| Formula | Case | Method | Remark | Activation barrier from the adsorbed state [eV] | Apparent barrier referenced to separated reactants [eV] | Barrier for the back reaction of the adsorbed products [eV] | Overall energy barrier including desorption (largest rise from any state to a later one) [eV] |
|---|---|---|---|---|---|---|---|
| Ge(100)-(2×1):SH,H with one SH and one H per dimer and the SH groups aligned along one side of the row | reaction S-H* + SiH3(NiPr2) → S-SiH3* + HNiPr2 (first ligand exchange), surface cell area 1.28 nm² | RPBE//r2SCAN+rVV10 | r2SCAN+rVV10 missed its lab check on barriers | 0.68 | 1.03 | 0.77 | 1.03 |